Calculated properties

| Crystal | Symmetry | System | Functional | Remark | Electron affinity χ [eV] |
|---|---|---|---|---|---|
| Ga6P5Sb | Cm | (010) surface, 17.6 Å film | LDA | - | 4.6 |
| ZnAlNO | Pca2₁ | (100) slab, 11.0 Å slab | HSE | - | 3.2 |
| In₂Sb₄Se₄Te₅ | - | 2D sheet | GGA-PBEsol | - | 4.8 |
| ScInN2 | P3m1 | (11-20) surface, 5.3 Å film | N12 | - | 3.3 |
| Cs2Rb2HgBi2 | R-3m | (11-20) surface, 9.5 Å film | LDA | - | 2.8 |
| ScIn₃S₆ | P2₁/m | (010) slab, 5.7 Å slab | GGA-PBEsol | - | 5.1 |
| K₅AuCl₄ | C2/m | (010) slab, 4.4 Å slab | HSE | - | 1.2 |
| Ca₂ZnO₃ | Cmc2₁ | (110) slab, 11.2 Å slab | LDA | doubtful: the cells may differ in a second way, such as a distortion that only some of them made, so their differences needn't come from the stated change | 1.9 |
| Na₂CdSTe | P3m1 | (112̄0) slab, 9.1 Å slab | r²SCAN+SOC | - | 2.6 |
| Na₆AsBi | P6̄m2 | (112̄0) slab, 5.2 Å slab | HISS | - | 2.2 |
| Sr₂SnS₃ | C2/c | (001) slab, 11.9 Å slab | r²SCAN | - | 1.5 |
| MgCd₄O₅ | I4̄ | (100) slab, 11.8 Å slab | HSE | - | 5.4 |